First-principles data

When tetragonal Zr3Ir (space group P4/mmm, No. 123) is calculated with DFT-r2SCAN, the G is 47 GPa and the modulus of elasticity in tension is 125 GPa.

When monoclinic Ba15EuNi16O32 (space group Pm, No. 6) is calculated with r²SCAN+U, the G is 30 GPa and the modulus of elasticity in tension is 78 GPa.

When tetragonal Ba2AgNb3O10 (space group I-4m2, No. 119) is calculated with DFT-r2SCAN, the G is 34 GPa and the modulus of elasticity in tension is 91 GPa.

We ran DFT-r2SCAN on cubic MnCoNiGe (space group F-43m, No. 216) and found that its G is 84 GPa and its modulus of elasticity in tension is 218 GPa.

We ran DFT-r2SCAN on orthorhombic ThCo3 (space group Cmcm, No. 63) and found that its G is 35 GPa and its modulus of elasticity in tension is 96 GPa.

When rhombohedral Li2Zr3N4 (space group R3m, No. 160) is calculated with DFT-r2SCAN, the G is 120 GPa and the modulus of elasticity in tension is 281 GPa.

We ran DFT-r2SCAN on hexagonal Nb5Si3B (space group P63/mcm, No. 193) and found that its G is 136 GPa and its modulus of elasticity in tension is 336 GPa.

When triclinic Na2Ca6Mn8Si15H3O42(BO3) (space group P1, No. 1) is calculated with r²SCAN+U, the G is 48 GPa and the modulus of elasticity in tension is 123 GPa.

When MgZrN2 (space group Fd-3m) is calculated with DFT-r2SCAN, the G is 132 GPa and the modulus of elasticity in tension is 322 GPa.

When Fe3Co7 (space group R-3m) is calculated with DFT-r2SCAN, the G is 104 GPa and the modulus of elasticity in tension is 265 GPa.

We ran r²SCAN+U on trigonal WMoO6 (space group P3, No. 143) and found that its G is 44 GPa and its modulus of elasticity in tension is 101 GPa.

We ran DFT-r2SCAN on CaZrN2 (space group R-3m) and found that its G is 133 GPa and its modulus of elasticity in tension is 319 GPa.

When triclinic Nb2Mo7RuB10 (space group P1, No. 1) is calculated with DFT-r2SCAN, the G is 192 GPa and the modulus of elasticity in tension is 476 GPa.

We ran r²SCAN+rVV10 on tetragonal PbCdBr4 (space group I41/a, No. 88) and found that its G is 6 GPa and its modulus of elasticity in tension is 18 GPa.

When orthorhombic TbMgRhIn3 (space group Pmma, No. 51) is calculated with r²SCAN+rVV10, the G is 41 GPa and the modulus of elasticity in tension is 106 GPa.

When beta-W is calculated with DFT-r2SCAN, the G is 144 GPa and the modulus of elasticity in tension is 375 GPa. As measured, W (Im-3m) has a shear modulus of 160 GPa (isotropic-solid value). As measured, W (bcc, Im-3m) has a Young's modulus of 410 GPa (293 K).